Calculated properties

According to DFT-r2SCAN, an O atom (bonded to 2 In and 1 Zn; 3.33 Å from the defect) at an O vacancy (charge 0; the missing O was bonded to 2 In and 3 Zn; nearest metals Zn at 2.0 Å, In at 2.0 Å, Zn at 2.1 Å, In at 2.2 Å and Zn at 2.5 Å) in non-crystalline In-Zn oxide of metal composition In:Zn = 1:2 (remark: such values missed their lab check; a learned potential made the glass; it may ionize in a larger cell) has a C_Q(¹⁷O) of 2.91 MHz and an EFG tensor asymmetry of 0.48.